formula; symmetry; theory; remark; result
Li2PuN2; P-3m1; r2SCAN; -; "interband part of Im ε(ω) at a photon energy of 0.5 eV 4.3; interband part of Im ε(ω) at a photon energy of 0.75 eV 8.1; interband part of Im ε(ω) at a photon energy of 1 eV 8.4; interband part of Im ε(ω) at a photon energy of 1.25 eV 7.3; interband part of Im ε(ω) at a photon energy of 1.5 eV 7.0; interband part of Im ε(ω) at a photon energy of 2 eV 4.0"
S2Se4TaV2; P3m1; r²SCAN+rVV10; -; "minimum Ta–S interatomic distance 2.47 Å; minimum V–Se interatomic distance 2.49 Å"
Cl2F4IrK; P42/mcm; r2SCAN; -; cell volume per atom 20.7 A^3/atom
Br2Te; P1; r²SCAN+SOC; -; "spin-orbit-induced spin splitting in the valence band 76 meV; conduction band spin-splitting energy 240 meV; spin-splitting strength α in the conduction band 1.4 eV Å"
Ga2Pt9V; P4/mmm; r2SCAN; metallic, and in good metals electrons carry most of the heat; "ratio of bulk modulus to shear modulus 2.85; compressional wave velocity 4.44 km s⁻¹; shear sound velocity 2.17 km s⁻¹; mean sound velocity vm 2.44 km s⁻¹; TD 295 K; glass limit of κ_lat 0.81 W m⁻¹ K⁻¹"
Cl4Li2Pb; I-42d; r²SCAN shifted to the HSE06 gap; -; "absorption threshold for vertical transitions at α = 1 μm⁻¹ 4.91 eV; calculated energy difference ΔE (absorption onset minus band gap) 0.62 eV; absorption threshold for vertical transitions at α = 10 μm⁻¹ 5.11 eV; direct-transition absorption coefficient α(589 nm) 0.00 per μm; ideal solar cell efficiency for a 0.5 μm thick absorber with direct absorption only 0.0 %"
LiCuHfSeS2; Cmcm; r²SCAN shifted to the HSE06 gap; -; "RI at 589 nm (along a) 3.08; RI at 589 nm (along b) 2.89; index of refraction along c at a wavelength of 589 nm 3.53"
AgRhZn6; Pmm2; r2SCAN; -; electronic DOS at the Fermi energy 0.27 per eV per atom
IrMgSiZn; P-6m2; r2SCAN; -; "interband part of Im ε(ω) at a photon energy of 3 eV 11; interband part of Im ε(ω) at a photon energy of 5 eV 9.8"
Cd4F12Rb3; Im-3m; r2SCAN; -; electronic DOS at the Fermi energy 0.31 per eV per atom
Al5Co6Ti; Cmmm; r2SCAN; -; "average volume of titanium atoms by Bader partitioning 8.8 Å³; average volume of cobalt atoms by Bader partitioning 17.4 Å³; average volume of aluminum atoms by Bader partitioning 5.4 Å³"
Al2Pt7Sn; I4/mmm; r2SCAN; -; "bare plasma frequency ωpl 3.79 eV; Fermi-surface rms average of vF 5.10 ×10⁵ m/s; figure of merit ρ0λ 19.7 ×10⁻¹⁶ Ω m²; smallest intraband plasma frequency 3.16 eV; largest principal plasma frequency 4.07 eV; product of bulk resistivity and mean free path (ρ0λ) along the optimal axis 17.6 ×10⁻¹⁶ Ω m²"